alpha-quartz SiO2 in P3221, V_O–V_Si pair, +1 charge state, S = 1/2, symmetry close to C1; r²SCAN on HSE06 geometries (remark: this charge is never the stable one); sum of O atomic spin populations 1.01 electrons; sum of Si atomic spin populations -0.01 electrons